Formula; Space group; Case; Method; Remark; Isotropic HFCC for lanthanum-139 [MHz]; Anisotropic HF constant b of ¹³⁹La (defined by A∥ = a + 2b) [MHz]
hexagonal lanthanum oxide; P-3m1; bismuth substituting for lanthanum, charge +1, spin 1/2, about C3v symmetry, nucleus: La with 7 O at 2.37 to 2.77 Å, 4.67 Å from the atom with the most spin, mean of 3 alike; r2SCAN on HSE06 geometries; "this charge is never the stable one; the isotropic part lacks core polarization"; 13.1; 0.73